Task: estimate the r2SCAN result for nickel grain-boundary diffusion along the CSL Σ5 (210)[001] symmetric tilt boundary in face-centred cubic copper (remark: this method missed its lab check).
Answer: activation energy including any defect formation (along [1-20]) 0.98 eV